DFT results

Ga dangling bond back-bonded to three N atoms near the interface of SiO2 on the polar faces of Al0.25Ga0.75N, 0.6 Å into the Al0.25Ga0.75N from interface 1, the metal face, (0001), of Al0.25Ga0.75N against SiO2, total charge 0, reaction: among the atoms of Ga-H + HCl, a step that breaks Ga-O, Ga-H and Cl-H and forms Al-Cl and H-H by r²SCAN (remark: one path at one site in one model; an end point may not be fully relaxed; may include a change elsewhere in the stack; the path dips below its end; not checked against measurements) → energy of the final state with respect to the neutral passivated site alone and a free HCl molecule -0.56 eV